Computed values

Formula & Space group & Functional & Result \\
\hline
cubic Mg3Cu2Ga & Fd-3m & r²SCAN & average atomic basin volume of magnesium from Bader analysis 8.0 Å^3; average atomic basin volume of copper from Bader analysis 27.6 Å^3; average atomic basin volume of gallium from Bader analysis 19.3 Å^3 \\
cubic CaScRh4 & F-43m & r²SCAN & average atomic basin volume of calcium from Bader analysis 12.1 Å^3; average atomic basin volume of scandium from Bader analysis 11.6 Å^3; average atomic basin volume of rhodium from Bader analysis 19.3 Å^3 \\
LaNi2Al9 & I41/amd & r²SCAN & average atomic basin volume of lanthanum from Bader analysis 22.4 Å^3; average atomic basin volume of nickel from Bader analysis 23.4 Å^3; average atomic basin volume of aluminum from Bader analysis 13.8 Å^3 \\
tetragonal Cu4Si & I4/m & r²SCAN & average atomic basin volume of copper from Bader analysis 11.2 Å^3; average atomic basin volume of silicon from Bader analysis 13.2 Å^3 \\
orthorhombic C13H8Br2O & Ccc2 & r2SCAN+rVV10 & average atomic basin volume of carbon from Bader analysis 10.4 Å^3; average atomic basin volume of hydrogen from Bader analysis 5.9 Å^3; average atomic basin volume of oxygen from Bader analysis 17.2 Å^3; average atomic basin volume of bromine from Bader analysis 39.3 Å^3 \\
AgInGa11 & C2/m & r²SCAN & average atomic basin volume of silver from Bader analysis 18.6 Å^3; average atomic basin volume of indium from Bader analysis 26.7 Å^3; average atomic basin volume of gallium from Bader analysis 18.9 Å^3 \\
orthorhombic LaRhAl & Pnma & r²SCAN & average atomic basin volume of lanthanum from Bader analysis 21.7 Å^3; average atomic basin volume of rhodium from Bader analysis 28.3 Å^3; average atomic basin volume of aluminum from Bader analysis 12.9 Å^3 \\
rhombohedral YNb2Co9 & R-3m & r²SCAN & average atomic basin volume of yttrium from Bader analysis 13.6 Å^3; average atomic basin volume of niobium from Bader analysis 14.8 Å^3; average atomic basin volume of cobalt from Bader analysis 12.9 Å^3 \\
RbTlMgBr6 & P312 & r2SCAN+rVV10 & average atomic basin volume of rubidium from Bader analysis 29.6 Å^3; average atomic basin volume of thallium from Bader analysis 19.5 Å^3; average atomic basin volume of magnesium from Bader analysis 5.9 Å^3; average atomic basin volume of bromine from Bader analysis 40.7 Å^3 \\
orthorhombic SrAgGa & Pnma & r²SCAN & average atomic basin volume of strontium from Bader analysis 20.0 Å^3; average atomic basin volume of silver from Bader analysis 28.0 Å^3; average atomic basin volume of gallium from Bader analysis 25.3 Å^3 \\
Ca3Zn2Ge2 & C2/m & r²SCAN & average atomic basin volume of calcium from Bader analysis 14.9 Å^3; average atomic basin volume of zinc from Bader analysis 23.7 Å^3; average atomic basin volume of germanium from Bader analysis 35.3 Å^3 \\
tetragonal Ba2PtAgN & P4/mmm & r2SCAN+rVV10 & average atomic basin volume of barium from Bader analysis 26.5 Å^3; average atomic basin volume of platinum from Bader analysis 27.6 Å^3; average atomic basin volume of silver from Bader analysis 33.4 Å^3; average atomic basin volume of nitrogen from Bader analysis 12.5 Å^3 \\